Simulation summary

AlN [P63mc], wurtzite structure, under a constant hydrostatic tension of 2 GPa, in tension along [0001], other stresses relaxed, stress and strain counted from the hydrostatic state / r²SCAN / ε_trans along [21̄1̄0] at ε_axial = +1% -0.2 % / ε_trans along [21̄1̄0] at ε_axial = +2.5% -0.4 % / ε_trans along [21̄1̄0] at ε_axial = +5% -0.7 % / ε_trans along [21̄1̄0] at ε_axial = +7.5% -1.0 % / ε_trans along [21̄1̄0] at ε_axial = +10% -1.1 % / ε_trans along [21̄1̄0] at ε_axial = +12.5% -1.2 %
Al [Fm-3m], under a constant hydrostatic pressure of 8 GPa, in tension along [100], other stresses relaxed, stress and strain counted from the hydrostatic state / r²SCAN / lateral strain normal to both the tensile axis and [010] at 1% elongation -0.3 % / lateral strain normal to both the tensile axis and [010] at 2.5% elongation -0.7 % / lateral strain normal to both the tensile axis and [010] at 5% elongation -1.4 % / lateral strain normal to both the tensile axis and [010] at 7.5% elongation -1.9 % / lateral strain normal to both the tensile axis and [010] at 10% elongation -2.4 % / lateral strain normal to both the tensile axis and [010] at 12.5% elongation -2.8 %
MoSi₂ (molybdenum disilicide) [I4/mmm], C11b structure, in compression along [110], other stresses relaxed / r²SCAN / transverse strain perpendicular to the loading direction and to [001] at 0.8% compressive strain 0.1 % / transverse strain perpendicular to the loading direction and to [001] at 2% compressive strain 0.2 % / transverse strain perpendicular to the loading direction and to [001] at 4% compressive strain 0.4 % / transverse strain perpendicular to the loading direction and to [001] at 6% compressive strain 0.7 % / transverse strain perpendicular to the loading direction and to [001] at 8% compressive strain 0.9 % / transverse strain perpendicular to the loading direction and to [001] at 10% compressive strain 1.2 %
CoSi₂ (cobalt disilicide) [Fm3̄m], fluorite-type structure, under a constant hydrostatic pressure of 4 GPa, in tension along [100], other stresses relaxed, stress and strain counted from the hydrostatic state / r²SCAN (remark: run without spin, though a magnetic state lies lower at the highest stress; past the first instability in r2SCAN) / lateral strain normal to both the tensile axis and [010] at 60% elongation -10.6 % / lateral strain normal to both the tensile axis and [010] at 62.5% elongation -10.7 % / lateral strain normal to both the tensile axis and [010] at 65% elongation -10.8 % / lateral strain normal to both the tensile axis and [010] at 67.5% elongation -10.9 %
C (carbon) [Fd3̄m], under a constant hydrostatic tension of 2 GPa, in tension along [111], other stresses relaxed, stress and strain counted from the hydrostatic state / r²SCAN / lateral strain normal to both the tensile axis and [11̄0] at 13.8% elongation -0.5 % / lateral strain normal to both the tensile axis and [11̄0] at 15% elongation -0.8 %
Ru (ruthenium metal) [Fm3̄m], in tension along [100], other stresses relaxed / r²SCAN (remark: past the first instability in r2SCAN) / lateral strain normal to both the tensile axis and [010] at 7.5% elongation -2.1 % / lateral strain normal to both the tensile axis and [010] at 10% elongation -2.6 % / lateral strain normal to both the tensile axis and [010] at 12.5% elongation -3.1 % / lateral strain normal to both the tensile axis and [010] at 15% elongation -3.5 % / lateral strain normal to both the tensile axis and [010] at 17.5% elongation -4.0 % / lateral strain normal to both the tensile axis and [010] at 20% elongation -4.4 %
RuAl (ruthenium aluminide) [Pm3̄m], in tension along [110], other stresses relaxed / r²SCAN (remark: run without spin, though a magnetic state lies lower at the highest stress) / ε_trans along [001] at ε_axial = +15% -3.2 %
GaAs (gallium(III) arsenide) [F4̄3m], ordered alloy with Si substituting for 1 of 8 Ga atoms, neutral Ga7SiAs8 cell of symmetry F-43m, in tension along [111], other stresses relaxed / r²SCAN / lateral strain normal to both the tensile axis and [11̄0] at 1% elongation -0.3 % / lateral strain normal to both the tensile axis and [11̄0] at 2.5% elongation -0.6 % / lateral strain normal to both the tensile axis and [11̄0] at 5% elongation -1.1 % / lateral strain normal to both the tensile axis and [11̄0] at 7.5% elongation -1.5 % / lateral strain normal to both the tensile axis and [11̄0] at 10% elongation -1.8 % / lateral strain normal to both the tensile axis and [11̄0] at 12.5% elongation -2.0 %